{"compound": "θ-Al2O3", "space_group": "C2/m", "system": "N on O's site next to Si on Al's site, charge 0, at a 4-fold site of O, Cs symmetry, local vibrational mode: the only one, shared by the defect's N and Si", "method": "RPBE at r²SCAN's lattice", "remark": "its lab check passed, but had no case like this", "harmonic wavenumber ν̃ [cm-1]": 1024}
{"compound": "hexagonal La2O3", "system": "N–vacancy complex (N_O–Va_La), charge +1, at a 4-fold site of O, C1 symmetry, local vibrational mode: the highest of 3", "method": "PBEsol at r²SCAN's lattice", "remark": "its lab check passed, but had no case like this", "harmonic wavenumber ν̃ [cm-1]": 1043}
{"compound": "(101) surface of α-cristobalite SiO2 with 4.9 Q³ silanols/nm²", "system": "band of the torsion of OH bonded to Hf (one mode per cell) at the reacting site before the step Hf-O-H* + SiMe3(NMe2) → Hf-O-SiMe3* + HNMe2 (earlier: HfCl4 binds at O-H and loses Cl as HCl, then H2O replaces the grafted group's Cl with OH, releasing HCl (three times)), cell covering 1.6 square nanometres", "method": "r²SCAN+rVV10", "remark": "such values missed their lab check in r2SCAN+rVV10; less sure, as it couples to atoms that were held", "band position (harmonic approximation) [cm-1]": 448, "harmonic vibrational frequency upon H-to-D isotopic substitution [cm-1]": 344}
{"compound": "4H-SiC", "system": "As–P complex (As_Si–P_Si), 4H polytype, charge 0, Cs symmetry, local vibrational mode: the highest of 2, mainly a stretch of C-P", "method": "r2SCAN meta-GGA", "remark": "the structure may be metastable in r2SCAN", "harmonic wavenumber ν̃ [cm-1]": 1065, "wavenumber ν̃ in the harmonic approximation (C-13 rather than C-12 at a site 1.68 Å away from the defect's P) [cm-1]": 1033}